Calculated properties

At the r²SCAN+U+rVV10 level, the (10-1) surface of LaCuO2 in P21/m shows a specific surface energy of 0.4 J/m^2.
At the r²SCAN level, monoclinic potassium bismuth sulfide (KBiS2) in C2/m shows an elastic shear modulus of 20 GPa and a tensile modulus of 53 GPa.
At the r²SCAN level, CaRhTe3 in P21/c shows a net magnetic moment μ of 0.0 μB per atom.
At the r²SCAN+rVV10 level, cubic magnesium aluminum telluride (Mg4Al6Te13) in I-43m shows an average volume per atom of 37 Å³/atom.
According to r²SCAN, TiAl2Ge in I-4m2 has a computed band-gap energy of 0.0 eV.
According to r²SCAN, orthorhombic scandium gallium sulfide (ScGaS3) in Cmc2_1 has a net magnetic moment μ of 0.0 μB per atom.
According to r²SCAN+U, Ac4Co3GaO12 in P-1 (remark: the magnetic order is undecided) has a net magnetic moment μ of 0.1 μB per atom.
According to r²SCAN, monoclinic Pr2CuGe6H3 in C2/m (remark: 4f moments left out) has a maximum magnetic moment on an individual atom of 0.08 Bohr magnetons, a magnetic polarization J of 0.02 T and a Fermi-level spin polarization magnitude of 36 %.
According to rev-vdW-DF2, Ga8AsBr8Cl7 in C2 has a net magnetic moment μ of 0.0 μB per atom.
According to r²SCAN, cubic BAs(331) surface (remark: may be polar) has a specific surface energy of 1.9 J/m^2.
At the r²SCAN+rVV10 level, Cu4Al4PSe6I in F-43m shows an E_form of -0.6 eV atom⁻¹.
According to r²SCAN, orthorhombic Mg-Ti-Fe-Zn compound MgTi3Fe2Zn in Cmmm has an average volume per atom of 15 Å³/atom.